Calculations on the Σ21 (541)[-111] symmetric tilt grain boundary in bcc Fe with r2SCAN (remark: r2SCAN probably overstates its magnetism) yield a shortest Fe-Fe distance of 2.29 Å.